Computed values

HSE06 + SOC predicts that holes in SrSb2O4 (C2/m) has a Seebeck coefficient (1e+18 cm⁻³ doping, 900 K) of 728 μV/K, a Seebeck coefficient (1e+19 cm⁻³ doping, 900 K) of 530 μV/K, a Seebeck coefficient (1e+20 cm⁻³ doping, 900 K) of 334 μV/K and a Seebeck coefficient (1e+21 cm⁻³ doping, 900 K) of 158 μV/K.
r²SCAN + SOC gives n-type carriers in ZrOTe (P4/nmm) (remark: The undoped crystal's own electrons and holes change the coefficient by 10 μV/K or more up to 10¹⁸ per cm³ at 600 K and up to 10²⁰ at 900 K, and the second set's often at heavier doping and lower temperature too. Those values, of which some even have their sign reversed, hang on the gap, and on giving electrons and holes the same relaxation time. r2SCAN usually makes a gap too narrow. HSE06 gives these bands a gap of 1.03 eV) a Seebeck coefficient (1e+18 cm⁻³ doping, 900 K) of 179 μV/K, a Seebeck coefficient (1e+19 cm⁻³ doping, 900 K) of -161 μV/K, a Seebeck coefficient (1e+20 cm⁻³ doping, 900 K) of -390 μV/K and a Seebeck coefficient (1e+21 cm⁻³ doping, 900 K) of -211 μV/K.
r²SCAN + SOC predicts that n-type carriers in Zn$_{2}$GeSiP$_{4}$ (I$\bar{4}$) has a Seebeck coefficient (1e+18 cm⁻³ doping, 900 K) of -629 μV/K, a Seebeck coefficient (1e+19 cm⁻³ doping, 900 K) of -433 μV/K, a Seebeck coefficient (1e+20 cm⁻³ doping, 900 K) of -250 μV/K and a Seebeck coefficient (1e+21 cm⁻³ doping, 900 K) of -123 μV/K.
r²SCAN + SOC predicts that free holes in Ba$_{2}$Sb$_{2}$O$_{2}$Se$_{3}$ (C2/m) (remark: The undoped crystal's own electrons and holes change the coefficient by 10 μV/K or more up to 10¹⁸ per cm³ at 900 K, and the second set's often at heavier doping and lower temperature too. Those values hang on the gap, and on giving electrons and holes the same relaxation time. r2SCAN usually makes a gap too narrow. HSE06 gives these bands a gap of 1.39 eV) has a Seebeck coefficient (1e+18 cm⁻³ doping, 900 K) of 622 μV/K, a Seebeck coefficient (1e+19 cm⁻³ doping, 900 K) of 457 μV/K, a Seebeck coefficient (1e+20 cm⁻³ doping, 900 K) of 266 μV/K and a Seebeck coefficient (1e+21 cm⁻³ doping, 900 K) of 99 μV/K.
r²SCAN + SOC gives free holes in 3R-CuRhO$_{2}$ (remark: The undoped crystal's own electrons and holes change the coefficient by 10 μV/K or more up to 10¹⁹ per cm³ at 900 K, and the second set's often at heavier doping and lower temperature too. Those values, of which some even have their sign reversed, hang on the gap, and on giving electrons and holes the same relaxation time. r2SCAN usually makes a gap too narrow. HSE06 gives these bands a gap of 2.26 eV) a Seebeck coefficient (1e+18 cm⁻³ doping, 900 K) of -235 μV/K, a Seebeck coefficient (1e+19 cm⁻³ doping, 900 K) of 519 μV/K, a Seebeck coefficient (1e+20 cm⁻³ doping, 900 K) of 444 μV/K and a Seebeck coefficient (1e+21 cm⁻³ doping, 900 K) of 248 μV/K.
HSE06 + SOC predicts that free holes in Ba$_{2}$SrF$_{6}$ (Immm) (remark: The holes are so heavy that they may hop rather than move in bands, which the calculation assumes) has a Seebeck coefficient (1e+18 cm⁻³ doping, 900 K) of 914 μV/K, a Seebeck coefficient (1e+19 cm⁻³ doping, 900 K) of 716 μV/K, a Seebeck coefficient (1e+20 cm⁻³ doping, 900 K) of 518 μV/K and a Seebeck coefficient (1e+21 cm⁻³ doping, 900 K) of 320 μV/K.
r²SCAN + SOC predicts that free holes in Rh2O3(II)-type In$_{2}$O$_{3}$ (remark: The undoped crystal's own electrons and holes change the coefficient by 10 μV/K or more up to 10¹⁸ per cm³ at 900 K, and the second set's often at heavier doping and lower temperature too. Those values hang on the gap, and on giving electrons and holes the same relaxation time. r2SCAN usually makes a gap too narrow. HSE06 gives these bands a gap of 2.48 eV; The holes are so heavy that they may hop rather than move in bands, which the calculation assumes) has a Seebeck coefficient (1e+18 cm⁻³ doping, 900 K) of 914 μV/K, a Seebeck coefficient (1e+19 cm⁻³ doping, 900 K) of 727 μV/K, a Seebeck coefficient (1e+20 cm⁻³ doping, 900 K) of 529 μV/K and a Seebeck coefficient (1e+21 cm⁻³ doping, 900 K) of 331 μV/K.
HSE06 + SOC gives holes in VN (I41md) a Seebeck coefficient (1e+18 cm⁻³ doping, 900 K) of 118 μV/K, a Seebeck coefficient (1e+19 cm⁻³ doping, 900 K) of 170 μV/K, a Seebeck coefficient (1e+20 cm⁻³ doping, 900 K) of 184 μV/K and a Seebeck coefficient (1e+21 cm⁻³ doping, 900 K) of 75 μV/K.